Within r2SCAN+rVV10, Rb2AuI7 (I4/mmm) is found to have a total magnetic moment per atom of 0.0 Bohr magnetons per atom.
tantalum diselenide (Pnnm) was studied in DFT (PBE), where its total magnetic moment per atom equals 0.0 Bohr magnetons per atom.
NBBF (R32) was studied in r2SCAN+rVV10, where its total magnetic moment per atom equals 0.0 Bohr magnetons per atom.
Within DFT (PBE), Cs2 I1 (Pnma) is found to have a total magnetic moment per atom of 0.0 Bohr magnetons per atom.